Al₃Au₂IrHf₃ (P6̄2m), (101̄0) surface plane, 5.8-Å-thick slab by r2SCAN+SOC (remark: doubtful: it includes the strain energy of another functional's geometry) => specific surface energy 2.12 J/m^2
Rh2CoSb (I4/mmm), (100) surface, 3.9 Å film by PBEsol => specific surface energy 1.86 J/m^2